Computed values

| compound | system | functional | remark | result |
|---|---|---|---|---|
| threefold-coordinated Si atom with one dangling bond and three Si neighbours, near the interface between HfO2 and Si(001) | 0.6 Å into the Si from interface 1, the upper (001) face of Si against HfO2, total charge 0, reaction: among the atoms of Si• + HF, a step that breaks Si-Si, Hf-F and O-H and forms Si-F, Si-H and O-Hf | HSE06 hybrid DFT | one path at one site in one model; an end point may not be fully relaxed; the path dips below its end; not checked against measurements | EFS − E(DB⁰) − E(HF, gas) -0.75 eV |
| a Ge dangling bond (backed by two Ge and one O) near the interface of SiO2 on Ge(001) | 0.6 Å into the Ge from interface 1, total charge 0, reaction: Ge• + HF → Ge-F + H | RPBE | one path at one site in one model; the released atom ends up bonded, not free; not checked against measurements | EFS − E(DB⁰) − E(HF, gas) 0.93 eV; asymptotic reaction energy (separated reactants to separated products) 1.48 eV |
| a Si dangling bond (backed by three Si) near the interface of SiO2 on Si0.75Ge0.25(001) strained to Si | 0.8 Å into the Si0.75Ge0.25 from interface 2, total charge 0, reaction: Si• + HF → Si-F + H | r2SCAN+rVV10 | one path at one site in one model; the released atom ends up bonded, not free; the products have a lower arrangement; not checked against measurements | EFS − E(DB⁰) − E(HF, gas) -0.63 eV |
| O₂Ge≡Ge• centre near the GeO2/Ge(001) interface, model 2 | 1.1 Å into the amorphous GeO2 from interface 1, total charge 0, reaction: Ge• + HF → Ge-F + H | r2SCAN+rVV10 | one path at one site in one model; an end point may not be fully relaxed; not checked against measurements | EFS − E(DB⁰) − E(HF, gas) 0.62 eV; asymptotic reaction energy (separated reactants to separated products) 0.79 eV |
| N3≡Si• dangling bond near the Si3N4/GaN polar-face interfaces | 5.1 Å into the amorphous Si3N4 from interface 2, the N face, (000-1), of GaN against Si3N4, total charge 0, reaction: Si• + HF → Si-F + H | r2SCAN meta-GGA | one path at one site in one model; not checked against measurements | EFS − E(DB⁰) − E(HF, gas) -0.66 eV; asymptotic reaction energy (separated reactants to separated products) -0.68 eV |
| a Si dangling bond (backed by two Si and one O) near the interface of HfSiO4 on Si(001) | 0.6 Å into the Si from interface 2, the lower (001) face of Si against HfSiO4, total charge 0, reaction: Si• + HF → Si-F + H | HSE06 hybrid DFT | one path at one site in one model; the released atom ends up bonded, not free; an end point may not be fully relaxed; not checked against measurements | EFS − E(DB⁰) − E(HF, gas) -0.79 eV; asymptotic reaction energy (separated reactants to separated products) -0.01 eV |
| Si dangling bond (three C back-bonds) near the nitrided SiO2/4H-SiC(0001) and (000-1) interfaces | 0.7 Å into the 4H-SiC from interface 1, the Si face, (0001), of 4H-SiC against nitrided SiO2, total charge 0, reaction: Si• + HF → Si-F + H | HSE06 hybrid DFT | one path at one site in one model; the products have a lower arrangement; not checked against measurements | EFS − E(DB⁰) − E(HF, gas) 0.14 eV |